| Formula | Case | Method | Remark | Energy change on moving the solute from a substitutional site in bulk Ir to the segregation site [eV] |
|---|---|---|---|---|
| Th-doped Σ9 (114)[1-10] symmetric tilt grain boundary of fcc Ir | substituting on the most compressed Ir site, one solute atom per 1.25 nm² | r²SCAN | this method missed its lab check | -0.48 |